{"compound": "Hg2ZnSTe2", "space_group": "Cm", "system": "Sb substituting for Te (site 2 of 4), 1 in 12", "method": "DFT (r2SCAN)", "lattice constant a [Å]": 14.71, "lattice constant b [Å]": 4.357, "lattice constant c [Å]": 12.39, "mean distance from the doped site to its 4 nearest neighbours [Å]": 2.693, "change in volume per atom [%]": -0.442}